DFT results

DFT-PBEsol predicts that tetragonal Ag4NiZn3 (space group P4/mmm) (remark: without LO-TO splitting) has a highest phonon wavenumber at q = 0 (without LO–TO splitting) of 206 cm^-1. EAM (force field) predicts that trigonal CoAuCu (space group P3m1) (+3% biaxial (11-20) strain at constant perpendicular cell length) (remark: without LO-TO splitting) has a highest phonon wavenumber at q = 0 (without LO–TO splitting) of 202 cm^-1. DFT-PBEsol gives cubic PbSe2 (space group Pa-3) (remark: without LO-TO splitting) a highest phonon wavenumber at q = 0 (without LO–TO splitting) of 264 cm^-1. HSE06+D3(BJ) predicts that CuGaSTe (space group P-3m1) (remark: without LO-TO splitting) has a highest phonon wavenumber at q = 0 (without LO–TO splitting) of 342 cm^-1. HISS+SOC gives CaIrRuSn2 (space group I-4m2) (remark: without LO-TO splitting) a highest phonon wavenumber at q = 0 (without LO–TO splitting) of 252 cm^-1. DFT-HSE06 predicts that tetragonal Mg2Sc2Cu (space group I4/mmm) (remark: without LO-TO splitting) has a highest phonon wavenumber at q = 0 (without LO–TO splitting) of 269 cm^-1. r²SCAN+D3(BJ)-ATM predicts that Cs2NaInH6 (space group Fm-3m) (at 4.5 GPa) (remark: without LO-TO splitting) has a highest phonon wavenumber at q = 0 (without LO–TO splitting) of 1484 cm^-1. optB86b-vdW predicts that L12 PtPd3 (-3% isotropic strain within the (001) plane) (remark: without LO-TO splitting) has a highest phonon wavenumber at q = 0 (without LO–TO splitting) of 233 cm^-1.